Simulation summary

- lanthanum tantalate (LaTaO₄) [I4̄m2], +0.5% uniaxial strain along [110]: HSE06@PBE calculated bandgap energy 4.2 eV
- Ba₂TiSnO₆ [P4mm], -1% biaxial strain in the (001) plane: DFT-PBEsol calculated bandgap energy 2.3 eV
- BaSrZr₂O₆ [I4̄2m]: HSE06@PBE calculated bandgap energy 5.4 eV
- half-Heusler ZrCoBi, -1.5% uniaxial strain along [110]: DFT-PBEsol calculated bandgap energy 1.0 eV
- NaSr2SiI [P4mm]: DFT-HSE06 calculated bandgap energy 0.3 eV
- Ga₃AlN₃P [P3m1], +4.5% shear strain between [11-20] and [1-100]: DFT-PBEsol calculated bandgap energy 0.0 eV
- lanthanum(III) chloride (LaCl₃), two-dimensional structure: DFT-HSE06 calculated bandgap energy 6.7 eV
- LaYAl₂O₆ [R32]: HSE06@PBE calculated bandgap energy 6.7 eV
- ordered Ga₀.₇₅Al₀.₂₅N [P3m1], -1.5% uniaxial strain along [0001]: HSE06@PBE calculated bandgap energy 3.5 eV; vs lab value: Ga0.75Al0.25N (alloy, amorphous): optical gap = 4.1 eV (film, from transmission cutoff near 300 nm, UV-visible transmission)
- HfS2 [I-42d]: GW (G0W0@PBEsol) calculated bandgap energy 3.1 eV; vs lab value: HfS2 (P-3m1): band gap = 1.9 eV
- Li₂AgAlN₂ [Pmn2₁], at 12 GPa: WC calculated bandgap energy 0.2 eV
- KBiZr2O6 [C2/m]: HSE06@PBE calculated bandgap energy 4.1 eV